First-principles data

Compound  Space group  Case  Method  Remark  Result
MnP-type IrSi  Pnma  -  r²SCAN + SOC  not checked against measurements; the lattice has imaginary phonons at 295 K in one or more functionals  G/A (ballistic) across (001) 0.304 ×10¹⁵ S/m²; G/A (ballistic) across (100) 0.187 ×10¹⁵ S/m²; G/A (ballistic) across (010) 0.680 ×10¹⁵ S/m²; G/A (ballistic) across (110) 0.592 ×10¹⁵ S/m²; G/A (ballistic) across (101) 0.242 ×10¹⁵ S/m²; G/A (ballistic) across (011) 0.629 ×10¹⁵ S/m²
La2Pd2Pb  P4/mbm, tetragonal  at the r2SCAN equilibrium geometry  LAK  -  G/A (ballistic) across (001) 0.366 ×10¹⁵ S/m²; G/A (ballistic) across (100) 0.321 ×10¹⁵ S/m²; G/A (ballistic) across (110) 0.326 ×10¹⁵ S/m²; G/A (ballistic) across (101) 0.379 ×10¹⁵ S/m²; G/A (ballistic) across (111) 0.381 ×10¹⁵ S/m²